| Formula | Symmetry | System | Method | Remark | Result |
|---|---|---|---|---|---|
| V3Sr2O9 | No. 9 | (20-1) surface | r2SCAN+U+rVV10 | may be polar | surface formation energy 0.92 J/m^2 |
| CuNi2Ti | No. 59 | - | DFT (r2SCAN) | - | shear modulus 72 GPa; Young's modulus 192 GPa |
| κ-Mo4Zr9B | - | - | DFT (r2SCAN) | - | mean atomic volume 19.8 Å³ per atom |
| NiBa3O4 | No. 148 | - | r2SCAN+U | - | net spin moment 0.00 μB per atom |